DFT results

Within HSE06 on r2SCAN geometries, a Ga atom (neighbours O at 1.84, 1.84 and 1.85 Å; nearest metal Ga at 2.98 Å; 1.76 Å from the defect) with the most spin in its sphere at an O vacancy (charge +1; the missing O was bonded to 2 Ga and 1 Zn; nearest metals Ga at 1.8 Å, Ga at 1.8 Å, Zn at 2.4 Å, Ga at 3.9 Å and In at 3.9 Å) in am-InGaZnO₄ (remark: not checked against measurements; a learned potential made the glass; this method's Ga and In couplings were 30 to 70% too small in two measured radicals; the isotropic part lacks core polarization; this form is never the stable one in HSE06) is found to have an isotropic ⁶⁹Ga hyperfine coupling of 835 MHz, a principal ⁶⁹Ga hyperfine value (smallest in size) of 777 MHz, a principal ⁶⁹Ga hyperfine value (middle in size) of 782 MHz and a principal ⁶⁹Ga hyperfine value (largest in size) of 944 MHz.
A Ga atom (neighbours O at 1.89, 1.90, 1.93, 1.96 and 1.99 Å; nearest metal Ga at 2.94 Å; 4.72 Å from the defect) at an O vacancy (charge +1; the missing O was bonded to 3 Ga; nearest metals Ga at 1.7 Å, Ga at 1.9 Å, Ga at 2.5 Å, Ga at 3.0 Å and Ga at 3.5 Å) in amorphous Ga2O3 was studied in LAK on r2SCAN geometries (remark: not checked against measurements; a learned potential made the glass; the isotropic part lacks core polarization; this form is never the stable one in HSE06), where its isotropic ⁶⁹Ga hyperfine coupling equals 57.1 MHz, its principal ⁶⁹Ga hyperfine value (smallest in size) equals 53.5 MHz, its principal ⁶⁹Ga hyperfine value (middle in size) equals 54.0 MHz and its principal ⁶⁹Ga hyperfine value (largest in size) equals 63.9 MHz.
A Ga atom (neighbours O at 1.83, 1.85 and 1.95 Å; nearest metal Ga at 3.02 Å; 1.55 Å from the defect) with the most spin in its sphere at an O vacancy (charge +1; the missing O was bonded to 3 Ga and 1 Zn; nearest metals Ga at 1.6 Å, Zn at 2.2 Å, Ga at 2.5 Å, Ga at 2.5 Å and Ga at 3.2 Å) in a-Ga-Zn-O (cation ratio Ga:Zn = 5:1) was studied in HSE06 on r2SCAN geometries (remark: not checked against measurements; a learned potential made the glass; this method's Ga and In couplings were 30 to 70% too small in two measured radicals; the isotropic part lacks core polarization; this form is never the stable one in HSE06), where its isotropic ⁶⁹Ga hyperfine coupling equals 3457 MHz, its principal ⁶⁹Ga hyperfine value (smallest in size) equals 3376 MHz, its principal ⁶⁹Ga hyperfine value (middle in size) equals 3377 MHz and its principal ⁶⁹Ga hyperfine value (largest in size) equals 3617 MHz.